Crystal & Symmetry & Case & Method & Incompressibility [GPa] \\
\hline
monoclinic ordered Sn$_{0.2}$Si$_{0.8}$ & C2/m, No. 12 & keeping the GeSi$_{4}$ lattice & PBEsol & 115 \\